1. rutile F2Mg (P4_2/mnm): r2SCAN lattice constant a 4.622 Å, c lattice constant 3.046 Å [expt.: a = 4.623, c = 3.052 Å (tetragonal, 298 K)]